Calculated properties

Compound & Space group & System & Theory & Remark & Formation energy E$_{f}$ of the most favorable swap defect between two different elements [eV] \\
\hline
CoPtP & Pmn21 & elements: metals & r²SCAN & - & 1.05 \\
MoCoGa & F-43m & elements: metals & r²SCAN & - & 3.28 \\
RbAgZrSeS2 & Pnma & - & r²SCAN & another defect is cheaper & 1.54 \\
hexagonal MnFe$_{6}$Ge$_{6}$ (manganese iron germanide) & P6/mmm, No. 191 & - & r²SCAN & - & 0.79 \\